1. intermetallic HfCuAg2 (space group P4): r2SCAN meta-GGA maximum local magnetic moment 0.14 μ_B, saturation magnetic polarisation Js 0.01 T, absolute value of the spin polarization at EF 1 %, E(lowest non-FM order) − E(FM) 15 meV per magnetic atom
2. Ag2Cu2O2(SeO3) (space group P-1): r2SCAN+rVV10 maximum local magnetic moment 0.40 μ_B, saturation magnetic polarisation Js 0.00 T, E(lowest non-FM order) − E(FM) -6 meV per magnetic atom
3. Ba4CoFeN4 (barium cobalt iron nitride) (space group P2_1/m): r2SCAN meta-GGA maximum local magnetic moment 2.40 μ_B, absolute value of the spin polarization at EF 0.00 %, E(lowest non-FM order) − E(FM) -132.5 meV per magnetic atom
4. intermetallic Mn2PdGa (space group P4/nmm): r2SCAN meta-GGA maximum local magnetic moment 3.78 μ_B, saturation magnetic polarisation Js 0.00 T, absolute value of the spin polarization at EF 0.00 %, E(lowest non-FM order) − E(FM) -189 meV per magnetic atom